Calculated properties

Task: estimate the r2SCAN result for tetragonal intermetallic V4MnIr5 in P4/mmm.
Answer: sizes of spin moments (with spin-orbit coupling, Mn) 3.79 μB and net spin moment (with spin-orbit coupling) 2.97 μB per formula unit

Task: estimate the r2SCAN result for YScIrO6 in P-31c.
Answer: sizes of spin moments (with spin-orbit coupling, Ir) 1.06 μB and sizes of spin moments (with spin-orbit coupling, O) 0.16 μB

Task: estimate the r2SCAN result for CrNi5Pt2 in Pbam.
Answer: sizes of spin moments (with spin-orbit coupling, Cr) 2.79 μB, sizes of spin moments (with spin-orbit coupling, Pt) 0.23 μB and net spin moment (with spin-orbit coupling) 3.82 μB per formula unit

Task: estimate the r2SCAN result for trigonal strontium tin iridium oxide SrSnIrO6 in P-31c.
Answer: sizes of spin moments (with spin-orbit coupling, Ir) 1.05 μB and sizes of spin moments (with spin-orbit coupling, O) 0.16 μB

Task: estimate the r2SCAN result for rhombohedral radium americium tantalum oxide Ra2AmTaO6 in R-3.
Answer: sizes of spin moments (with spin-orbit coupling, Am) 5.17 μB and net spin moment (with spin-orbit coupling) 5.82 μB per formula unit

Task: estimate the r2SCAN result for trigonal rubidium thallium iridium fluoride RbTlIrF6 in P-31c.
Answer: sizes of spin moments (with spin-orbit coupling, Ir) 0.03 μB

Q: What does r2SCAN give for monoclinic silver iridium oxide Ag2IrO4 in C2/m?
A: The sizes of spin moments (with spin-orbit coupling, Ir) is 0.20 μB.

Q: What does r2SCAN give for cubic barium thorium iridium oxide Ba2ThIrO6 in Fm-3m?
A: The sizes of spin moments (with spin-orbit coupling, Ir) is 0.12 μB and the net spin moment (with spin-orbit coupling) is 0.26 μB per formula unit.

Q: What does r2SCAN give for Ca2RuIrO6 in C2/m?
A: The sizes of spin moments (with spin-orbit coupling, Ir) is 0.28 μB.

Task: estimate the r2SCAN result for AgMnPtO6 in C2/c.
Answer: sizes of spin moments (with spin-orbit coupling, Mn) 2.32 μB and sizes of spin moments (with spin-orbit coupling, Pt) 0.12 μB

Q: What does r²SCAN+rVV10 give for Tl2CeNp2S6 in C2/m?
A: The sizes of spin moments (with spin-orbit coupling, Ce) is 0.63 μB, the sizes of spin moments (with spin-orbit coupling, Np) is 3.27 μB and the net spin moment (with spin-orbit coupling) is 7.72 μB per formula unit.

Q: What does r²SCAN+U give for NaCuPtO4 in C2/m?
A: The sizes of spin moments (with spin-orbit coupling, Pt) is 0.14 μB and the sizes of spin moments (with spin-orbit coupling, O) is 0.10 μB.

Task: estimate the r2SCAN result for rhombohedral barium calcium iridium oxide Ba3CaIrO6 in R-3c.
Answer: sizes of spin moments (with spin-orbit coupling, Ir) 0.11 μB and net spin moment (with spin-orbit coupling) 0.20 μB per formula unit

Q: What does r2SCAN give for cubic strontium titanium iridium oxide Sr2TiIrO6 in Fm-3m?
A: The sizes of spin moments (with spin-orbit coupling, Ir) is 0.05 μB and the net spin moment (with spin-orbit coupling) is 0.10 μB per formula unit.

Q: What does r2SCAN give for cubic intermetallic TiFePtZn in F-43m?
A: The sizes of spin moments (with spin-orbit coupling, Ti) is 0.16 μB.

Task: estimate the r²SCAN+rVV10 result for monoclinic silver osmium fluoride Ag3OsF8 in P2.
Answer: sizes of spin moments (with spin-orbit coupling, Os) 1.32 μB

Q: What does r²SCAN+U+rVV10 give for monoclinic rubidium potassium iron iodide RbKFe2I8 in C2/m?
A: The sizes of spin moments (with spin-orbit coupling, Fe) is 3.81 μB.

Q: What does r2SCAN give for SrCa3IrO6 in C2?
A: The sizes of spin moments (with spin-orbit coupling, Ir) is 0.14 μB.

Q: What does r2SCAN give for triclinic Ag2Cl2F4Ir in P-1?
A: The sizes of spin moments (with spin-orbit coupling, Ir) is 0.34 μB.